DFT results

| Formula | Space group | Case | Functional | Remark | Result |
|---|---|---|---|---|---|
| 4H-silicon carbide | - | manganese diffusing interstitially, 2+ charge state, unpaired electrons: 5 | HSE06 | this method missed its lab check | E_mig (within the (0 0 1) plane) 2.20 eV |
| Al2O3 | R-3c | K migration by the interstitial mechanism, corundum, charge +1 | HSE06 | - | E_mig within the (0 0 1) plane 2.81 eV |
| monoclinic hafnia | - | lithium diffusing interstitially, 1+ charge state | CCSD(T) embedded in RPA+ | this method missed its lab check | E_mig (within the (1 0 0) plane) 1.30 eV |